TaMnP (space group P-62m); r2SCAN meta-GGA; interband ε_2 at 3 eV 17; interband ε_2 at 5 eV 9.4
Sr2Pt (space group Fm-3m); r2SCAN meta-GGA; interband ε_2 at 3 eV 2.3; interband ε_2 at 5 eV 5.8
IrAsO4 (space group I41md); r2SCAN meta-GGA; interband ε_2 at 0.5 eV 0.48; interband ε_2 at 0.75 eV 0.53; interband ε_2 at 1 eV 4.8; interband ε_2 at 1.25 eV 5.3; interband ε_2 at 1.5 eV 4.1; interband ε_2 at 2 eV 4.0
Pd4SnSb (space group C2/m); r2SCAN meta-GGA; interband ε_2 at 0.5 eV 83; interband ε_2 at 0.75 eV 38; interband ε_2 at 1 eV 24; interband ε_2 at 1.25 eV 18; interband ε_2 at 1.5 eV 16; interband ε_2 at 2 eV 15
Ti4InAsN2 (space group P-6m2); r2SCAN meta-GGA; interband ε_2 at 0.5 eV 71; interband ε_2 at 0.75 eV 43; interband ε_2 at 1 eV 34; interband ε_2 at 1.25 eV 28; interband ε_2 at 1.5 eV 24; interband ε_2 at 2 eV 20
WFe2 (space group Fd-3m); r2SCAN meta-GGA; interband ε_2 at 0.5 eV 52; interband ε_2 at 0.75 eV 59; interband ε_2 at 1 eV 47; interband ε_2 at 1.25 eV 33; interband ε_2 at 1.5 eV 30; interband ε_2 at 2 eV 32
MnFe3B4 (space group Pmm2); r2SCAN meta-GGA; interband ε_2 at 3 eV 13; interband ε_2 at 5 eV 8.9
Rh3CuB2 (space group C2/m); r2SCAN meta-GGA; interband ε_2 at 0.5 eV 65; interband ε_2 at 0.75 eV 43; interband ε_2 at 1 eV 31; interband ε_2 at 1.25 eV 31; interband ε_2 at 1.5 eV 27; interband ε_2 at 2 eV 21
LaNiPtZn (space group R3m); r2SCAN meta-GGA; interband ε_2 at 0.5 eV 87; interband ε_2 at 0.75 eV 45; interband ε_2 at 1 eV 26; interband ε_2 at 1.25 eV 21; interband ε_2 at 1.5 eV 22; interband ε_2 at 2 eV 19
Sc6SbAs2Te3 (space group C2/m); r2SCAN meta-GGA; interband ε_2 at 0.5 eV 36; interband ε_2 at 0.75 eV 7.8; interband ε_2 at 1 eV 6.0; interband ε_2 at 1.25 eV 8.5; interband ε_2 at 1.5 eV 9.1; interband ε_2 at 2 eV 8.4
ScTi3N4 (space group Cmmm); r2SCAN meta-GGA; interband ε_2 at 0.5 eV 41; interband ε_2 at 0.75 eV 14; interband ε_2 at 1 eV 5.5; interband ε_2 at 1.25 eV 3.2; interband ε_2 at 1.5 eV 2.3; interband ε_2 at 2 eV 1.7
BiPtTe (space group P213); r2SCAN+rVV10; interband ε_2 at 0.5 eV 58; interband ε_2 at 0.75 eV 32; interband ε_2 at 1 eV 20; interband ε_2 at 1.25 eV 22; interband ε_2 at 1.5 eV 18; interband ε_2 at 2 eV 24
Mg4PtGa3 (space group Pmm2); r2SCAN meta-GGA; interband ε_2 at 3 eV 15; interband ε_2 at 5 eV 4.3
Y2Zn (space group Pnma); r2SCAN meta-GGA; interband ε_2 at 3 eV 12; interband ε_2 at 5 eV 4.8
Zr2Rh4Ir2B (space group I4/mmm); r2SCAN meta-GGA; interband ε_2 at 3 eV 27; interband ε_2 at 5 eV 11
SrRh2IrGa4 (space group R-3m); r2SCAN meta-GGA; interband ε_2 at 0.5 eV 26; interband ε_2 at 0.75 eV 36; interband ε_2 at 1 eV 25; interband ε_2 at 1.25 eV 19; interband ε_2 at 1.5 eV 15; interband ε_2 at 2 eV 18